DFT results

PBEsol on HSE06 geometries gives Ti on Zr's site next to interstitial O in monoclinic ZrO2 [P21/c] (charge -1, spin 1/2, about C1 symmetry, nucleus: Zr with 8 O at 2.07 to 2.35 Å, 2.13 Å from the atom with the most spin) (remark: this charge is never the stable one; the isotropic part is numerically unsure by about 3 MHz; the isotropic part lacks core polarization) an isotropic ⁹¹Zr hyperfine coupling a of 12.8 MHz.
DD-PBE0 on HSE06 geometries gives a tungsten-for-hafnium substitution adjacent to a nitrogen-for-oxygen substitution in HfZrO$_{4}$ [Pc] (polar orthorhombic phase, Hf and Zr in alternate (001) planes, charge 0, spin 1/2, on the O site with 2 Hf and 1 Zr at a mean 2.11 Å, about C1 symmetry, nucleus: Zr with 7 O at 2.04 to 2.28 Å, 3.4 Å from the atom with the most spin) (remark: hardly checked against measurements for such a metal; the isotropic part is numerically unsure by about 3 MHz; the isotropic part lacks core polarization) an isotropic ⁹¹Zr hyperfine coupling a of -17.0 MHz.